Compound	Symmetry	Method	Surface energy per unit area [J/m²]
La₁₆Pd₁₅AuSb₃₂(112) surface	I4̄2m, #121	r2SCAN+rVV10	0.95